Calculated properties

At the DFT (r2SCAN) level, the Ga-Sn compound Ga₂Sn₃ (space group R-3c, rhombohedral) shows a plasma energy of 6.36 eV, a v_F,rms of 8.92 ×10⁵ m/s, an electrical resistivity times electron MFP of 11.7 ×10⁻¹⁶ Ω m², a minimum plasma energy ħω_p of 6.18 eV, a maximum plasma frequency of 6.71 eV and a figure of merit ρλ along the optimal transport axis of 11.0 ×10⁻¹⁶ Ω m².
At the DFT (r2SCAN) level, Zn12InGa7 (space group R-3m) shows a plasma energy of 5.95 eV, a v_F,rms of 8.88 ×10⁵ m/s, an electrical resistivity times electron MFP of 13.2 ×10⁻¹⁶ Ω m², a minimum plasma energy ħω_p of 5.63 eV, a maximum plasma frequency of 6.10 eV and a figure of merit ρλ along the optimal transport axis of 12.6 ×10⁻¹⁶ Ω m².
At the r2SCAN+rVV10 level, Ag₃Y₂GeTe₆ (space group C2/m, monoclinic) shows a plasma energy of 2.14 eV, a v_F,rms of 3.74 ×10⁵ m/s, an electrical resistivity times electron MFP of 45.0 ×10⁻¹⁶ Ω m², a minimum plasma energy ħω_p of 1.19 eV, a maximum plasma frequency of 2.51 eV and a figure of merit ρλ along the optimal transport axis of 33.8 ×10⁻¹⁶ Ω m².
At the DFT (r2SCAN) level, LaSc2Fe (space group P4/mmm) shows a plasma energy of 4.21 eV, a v_F,rms of 3.63 ×10⁵ m/s, an electrical resistivity times electron MFP of 11.3 ×10⁻¹⁶ Ω m², a minimum plasma energy ħω_p of 2.54 eV, a maximum plasma frequency of 4.83 eV and a figure of merit ρλ along the optimal transport axis of 8.82 ×10⁻¹⁶ Ω m².